Calculations on Bi_In in zinc blende InP (F-43m) with r2SCAN+rVV10 yield a nearest-neighbor Bi-P distance (charge state +1) of 2.69 Å, a Δr(Bi) from the lattice site, q = +1 of 0.02 Å, a nearest-neighbor Bi-P distance (charge state 0) of 2.71 Å and a Δr(Bi) from the lattice site, q = 0 of 0.21 Å.